Simulation summary

1. RaGa2Br6 in No. 146: HSE06+D3(BJ) (remark: doubtful) hole mass (harmonic mean over directions) 2.481 m_e
2. NaAuBr2 in No. 166: r²SCAN (remark: doubtful) hole mass (harmonic mean over directions) 1.632 m_e
3. PbBiO2F in No. 11: GGA-PBEsol (remark: doubtful) hole mass (harmonic mean over directions) 2.022 m_e
4. ordered GaSe0.75S0.25 in No. 12: r2SCAN+rVV10 hole mass (harmonic mean over directions) 0.354 m_e
5. In6TeSeF14 in Cm: rev-vdW-DF2 (remark: doubtful) hole mass (harmonic mean over directions) 2.998 m_e
6. TlTaF6 in No. 225: r²SCAN hole mass (harmonic mean over directions) 1.019 m_e
7. ordered Cs1.5K0.25Na0.25S in No. 121: WC hole mass (harmonic mean over directions) 1.918 m_e
8. FrRbK2BrCl3 in No. 6: r²SCAN (remark: doubtful) hole mass (harmonic mean over directions) 2.571 m_e
9. BaAgF5 in No. 2: vdW-DF2 (remark: doubtful) hole mass (harmonic mean over directions) 6.855 m_e
10. In3GaAl2As5P in Cm: SCAN+rVV10 hole mass (harmonic mean over directions) 0.146 m_e
11. BaZnSe2 in No. 62: GGA-PBEsol (remark: doubtful) hole mass (harmonic mean over directions) 0.615 m_e
12. ordered Hg0.2Zn0.8S0.6Te0.4 in No. 8: GGA-PBEsol hole mass (harmonic mean over directions) 0.195 m_e, shear modulus (Hill average) 25.63 GPa, Young's modulus (Hill average) 67.51 GPa, Poisson's ratio (Hill average) 0.317, longitudinal speed of sound in a polycrystal 4.076 km/s
13. Ag2TeI4 in I4/m: r²SCAN (remark: doubtful) hole mass (harmonic mean over directions) 1.411 m_e
14. PdSiSe3 in No. 12: mTASK hole mass (harmonic mean over directions) 1.093 m_e, median energy of the optical transitions 5.281 eV
15. HfZr2S3Se3 in Cm, sheet, 1 layer: r2SCAN+D3(BJ) hole mass (harmonic mean over directions) 0.229 m_e
16. Ca2MgV2O8 in R-3m: HLE17 (remark: doubtful) hole mass (harmonic mean over directions) 2.207 m_e